DFT results

We ran r2SCAN meta-GGA on Mg<sub>6</sub>NiRh<sub>2</sub> in P4<sub>2</sub>/mnm and found that its Mg–Ni nearest-neighbor distance is 2.57 Å and its Mg–Rh nearest-neighbor distance is 2.72 Å.
We ran r2SCAN+U on Li<sub>2</sub>Mo(PO<sub>4</sub>)<sub>2</sub> in Cc and found that its magnetic moment on the molybdenum atom is 1.10 μB.
When TiMo<sub>3</sub>Ga<sub>2</sub>C<sub>2</sub> in P3m1 is calculated with r2SCAN meta-GGA, the cell volume per atom is 13 Å3/atom.
We ran r2SCAN shifted to the HSE06 gap on CsTlSc2S4 in P-6m2 and found that its long-wavelength refractive index is 2.50, its high-frequency relative permittivity is 6.26, its real refractive index (589 nm) is 2.68, its birefringence in the long-wavelength limit is 0.006, its refractive-index anisotropy at 589 nm is 0.002 and its photon energy hν at the 1 per micron onset of direct absorption is 3.17 eV.
When VF<sub>4</sub> in C2/c is calculated with r2SCAN+U+rVV10, the magnetic ordering (Curie) temperature is 2.6 K, the T<sub>ord</sub> (mean field) is 8.9 K, the Weiss temperature θ<sub>W</sub> is 8.9 K, the spin-wave bandwidth is 9.2 meV, the spin wave stiffness D is 3.0 meV Å² and the exchange stiffness A is 0.02 pJ/m.
When Sr<sub>3</sub>RhIn<sub>3</sub>Sn<sub>2</sub> in P-62m is calculated with r2SCAN meta-GGA, the Fermi-level density of states is 0.70 per eV per atom.
We ran r2SCAN meta-GGA on Au<sub>2</sub>HfIn in P4/mmm and found that its indium 5p occupation number per atom is 2.3 and its mean energy of the filled indium 5p states measured from the Fermi level is -4.04 eV.
When Chevrel phase YbMo<sub>6</sub>Se<sub>8</sub> is calculated with r2SCAN meta-GGA, the formation enthalpy is -0.8 eV/atom.
When Cs<sub>3</sub>Be<sub>2</sub>PaO<sub>6</sub> in P-3m1 is calculated with r2SCAN meta-GGA, the K/G is 2.03, the longitudinal sound velocity is 3.90 km/s, the shear-wave speed c<sub>s</sub> is 2.12 km/s, the mean sound velocity v<sub>m</sub> is 2.37 km/s, the Θ<sub>D</sub> is 266 K and the lower limit of lattice thermal conductivity is 0.65 W/m·K.
We ran r2SCAN+rVV10 on Cs<sub>3</sub>NdDy<sub>2</sub>Te<sub>6</sub> in C2/m and found that its cell volume per atom is 39 Å3/atom.
When CuCo4FeSe8 in F-43m is calculated with r2SCAN meta-GGA, the shear modulus G is 46.1 GPa, the Young's modulus E is 119 GPa, the ν is 0.29, the crystallographic density D<sub>x</sub> is 6.52 g cm⁻³, the bulk modulus B is 95.0 GPa and the elastic anisotropy (universal index) is 0.02.
We ran r2SCAN meta-GGA on MgPt2Al in P4/mmm (remark: metallic, and in good metals electrons carry most of the heat) and found that its electronic heat conductivity λ<sub>e</sub> at 300 K by the Wiedemann–Franz–Lorenz law is 170 W/m·K, its K/G is 2.16, its longitudinal sound velocity is 4.60 km/s, its shear-wave speed c<sub>s</sub> is 2.46 km/s, its mean sound velocity v<sub>m</sub> is 2.75 km/s, its Θ<sub>D</sub> is 332 K and its lower limit of lattice thermal conductivity is 0.87 W/m·K.